{"formula": "L12 Fe3Pt", "sg": "Pm-3m", "case": "(111) surface, 6.5 Å film", "xc": "r2SCAN", "remark": "doubtful: it includes the strain energy of another functional's geometry", "surface energy [J/m²]": 2.07}
{"formula": "S1 Se1 Zr1(110)", "sg": "Imma", "case": "slab thickness = 10.7 Å", "xc": "PBEsol", "remark": "doubtful: it includes the strain energy of another functional's geometry", "surface energy [J/m²]": 0.52}
{"formula": "Al2 Co1 Cu1(100)", "sg": "Pmn2_1", "case": "slab thickness = 8.3 Å", "xc": "PBEsol", "surface energy [J/m²]": 1.57}
{"formula": "ordered Hf0.5Zr0.5N(11-20)", "sg": "P-6m2", "case": "slab thickness = 6.3 Å", "xc": "r2SCAN", "remark": "doubtful: it includes the strain energy of another functional's geometry", "surface energy [J/m²]": 2.55}
{"formula": "greenockite (cadmium sulfide)", "case": "(11-20) facet, slab thickness = 8.2 Å", "xc": "PBEsol", "surface energy [J/m²]": 0.39}
{"formula": "C54 TiSi2", "sg": "Fddd", "case": "(010) surface, 6.2 Å film", "xc": "SevenNet-0 (machine-learned potential)", "surface energy [J/m²]": 1.50}
{"formula": "α-AuTi3(111)", "sg": "Pm-3m", "case": "slab thickness = 13.9 Å", "xc": "r2SCAN", "surface energy [J/m²]": 1.98}
{"formula": "C1 In2 S1(11-20)", "sg": "R3m", "case": "slab thickness = 7.7 Å", "xc": "r2SCAN", "surface energy [J/m²]": 0.88}
{"formula": "La1 O1 S1(110)", "sg": "Cmce", "case": "slab thickness = 10.9 Å", "xc": "PBEsol+D3(BJ)", "remark": "doubtful: it includes the strain energy of another functional's geometry", "surface energy [J/m²]": 1.43}
{"formula": "rutile germanium dioxide(110)", "sg": "P4_2/mnm", "case": "slab thickness = 15.7 Å", "xc": "PET-OMat-S (machine-learned potential)", "surface energy [J/m²]": 0.84}
{"formula": "rhombohedral bismuth(11-20)", "sg": "R-3m", "case": "slab thickness = 9.2 Å", "xc": "PBEsol", "remark": "doubtful: it includes the strain energy of another functional's geometry", "surface energy [J/m²]": 0.46, "expt.": "Bi (phase not stated): mean surface energy = 0.501 J/m² (509 to 518 K)"}
{"formula": "Pb1 S2 Sn1(100)", "sg": "C2/m", "case": "slab thickness = 8.2 Å", "xc": "PBEsol", "surface energy [J/m²]": 0.28}
{"formula": "FeSi-type PtGa(001)", "case": "slab thickness = 5.0 Å", "xc": "MACE-MPA-0 (machine-learned potential)", "surface energy [J/m²]": 0.85}
{"formula": "TiW2CN2", "sg": "P-6m2", "case": "(11-20) surface, 5.7 Å film", "xc": "PBEsol", "surface energy [J/m²]": 3.59}
{"formula": "pyrite-type nickel diphosphide(001)", "case": "slab thickness = 5.4 Å", "xc": "PBEsol", "surface energy [J/m²]": 1.15}
{"formula": "Pt1 Si2 Ti1(100)", "sg": "Pmn2_1", "case": "slab thickness = 8.1 Å", "xc": "PBE", "remark": "doubtful: it includes the strain energy of another functional's geometry", "surface energy [J/m²]": 1.02}